{"formula": "zinc-doped GaAs with a dopant concentration of 10^17 cm⁻³, grown at 800 °C and anion share 0", "xc": "HSE (33% exact exchange) defect and phase energies with PBEsol corrections in mass action", "decimal logarithm of the solubility in atoms per cubic centimetre": 19.06, "supersaturation in energy terms [eV]": -0.821}
{"formula": "ZnTe doped with sodium (10^15.87 cm⁻³) and chlorine (10^16 cm⁻³) at a growth temperature of 475 °C and an anion share of 0.45", "xc": "Our DFT code (r2SCAN)", "remark": "an upper limit", "decimal logarithm of the solubility in atoms per cubic centimetre": 10.00}
{"formula": "solid solution of 9 mol% GaSb in GaAs, Zn-doped at a level of 10^18.05 cm⁻³, grown under hydrogen (10^−1 bar, 675 °C, anion share 0.8) and thermally annealed at 400 °C", "xc": "Our DFT code (r2SCAN)", "decimal logarithm of the solubility in atoms per cubic centimetre": 20.47, "supersaturation in energy terms [eV]": -0.982}
{"formula": "cadmium-doped GaSe with a dopant concentration of 10^17.55 cm⁻³, grown at 800 °C and anion share 1", "xc": "HSE06 defect and phase energies in mass action", "decimal logarithm of the solubility in atoms per cubic centimetre": 16.98, "supersaturation in energy terms [eV]": 0.222}
{"formula": "arsenic-doped ZnSe containing 33 mol% ZnTe, with a dopant concentration of 10^17 cm⁻³, grown at 800 °C and anion share 0.5", "xc": "HSE (33% exact exchange) defect and phase energies in mass action", "decimal logarithm of the solubility in atoms per cubic centimetre": 17.27, "supersaturation in energy terms [eV]": -0.0974}
{"formula": "Ge co-doped with Ga (10^20.5 cm⁻³) and Sb (10^20.15 cm⁻³) and grown at 900 °C", "xc": "HSE (25% exact exchange in Si, 33% in Ge) defect energies with mass action", "decimal logarithm of the solubility in atoms per cubic centimetre": 20.82}
{"formula": "10^19 cm⁻³ Mg-doped CuInSe₂ from growth at 850 °C, Cu share 1 and anion share 1", "xc": "VASP (PBEsol with hybrid band edges)", "remark": "a lower limit", "decimal logarithm of the solubility in atoms per cubic centimetre": 21.50}
{"formula": "10^18.8 cm⁻³ Li-doped CuGaSe₂ from growth at 950 °C, Cu share 0.5 and anion share 1", "xc": "HSE (33% exact exchange) defect energies with mass action", "remark": "a lower limit", "decimal logarithm of the solubility in atoms per cubic centimetre": 21.50}
{"formula": "(Mg, Te) co-doped GaP–45% InP (10^18.85 cm⁻³ Mg, 10^18.8 cm⁻³ Te) annealed at 475 °C after growth at 1000 °C in 10^−1 bar of hydrogen at anion share 0.5", "xc": "HSE (33% exact exchange) defect and phase energies in mass action", "decimal logarithm of the solubility in atoms per cubic centimetre": 18.94, "supersaturation in energy terms [eV]": -0.0882}
{"formula": "InSe with 20% GaSe, doped with 10^15 cm⁻³ Cd, grown at 650 °C with anion share 0.78", "xc": "VASP (PBEsol with hybrid band edges)", "decimal logarithm of the solubility in atoms per cubic centimetre": 18.16, "supersaturation in energy terms [eV]": -0.728}
{"formula": "GaSb doped with magnesium (10^20.4 cm⁻³) and oxygen (10^15 cm⁻³) at a growth temperature of 475 °C and an anion share of 0.9", "xc": "VASP (PBEsol with hybrid band edges)", "remark": "an upper limit", "decimal logarithm of the solubility in atoms per cubic centimetre": 10.00}
{"formula": "beryllium-doped GaAs containing 17 mol% AlAs, with a dopant concentration of 10^19.75 cm⁻³, grown at 900 °C and anion share 0.6", "xc": "VASP (PBEsol with hybrid band edges)", "decimal logarithm of the solubility in atoms per cubic centimetre": 20.28, "supersaturation in energy terms [eV]": -0.166}
{"formula": "solid solution of 47 mol% GaAs in InAs, Zn-doped at a level of 10^19.3 cm⁻³, grown under hydrogen (10^−1 bar, 600 °C, anion share 0.9) and thermally annealed at 400 °C", "xc": "HSE (33% exact exchange) defect and phase energies with PBEsol corrections in mass action", "decimal logarithm of the solubility in atoms per cubic centimetre": 18.88, "supersaturation in energy terms [eV]": 0.150}
{"formula": "ZnSe grown in a hydrogen ambient (10^0 bar, 1000 °C, anion share 0.55) with Li at a doping level of 10^16 cm⁻³ and given a post-growth anneal at 450 °C", "xc": "HSE (33% exact exchange) defect and phase energies in mass action", "decimal logarithm of the solubility in atoms per cubic centimetre": 20.42, "supersaturation in energy terms [eV]": -1.17}
{"formula": "zinc-doped AlSb with a dopant concentration of 10^20.7 cm⁻³, grown at 900 °C and anion share 0.6", "xc": "VASP (PBEsol)", "decimal logarithm of the solubility in atoms per cubic centimetre": 20.60, "supersaturation in energy terms [eV]": 0.0619}
{"formula": "lithium-doped Cu₂O with a dopant concentration of 10^15.1 cm⁻³, grown at 630 °C and anion share 1", "xc": "HSE06 defect energies in mass-action equilibrium", "decimal logarithm of the solubility in atoms per cubic centimetre": 21.30}